Simulation summary

With r²SCAN+U, we obtain for MnO(OH)₂ (P1, No. 1) a largest local moment of 2.49 μ_B, a magnetisation μ_0M of 0.00 T and a magnetic energy difference ΔE = E_other − E_FM (lowest-energy other order) of -5 meV per magnetic atom. Calculations on Ni3Fe3O8 (R-3m) (double counting: fixed, kelvin: 1200) with PBEsol+DMFT at 1200 K with a fixed double counting, paramagnetic yield a PM-state E_gap (DMFT) of 0.0 eV, a largest screened local moment along one axis from paramagnetic DMFT of 3.9 μ_B and a largest equal-time local moment along one axis in DMFT of 3.98 μ_B.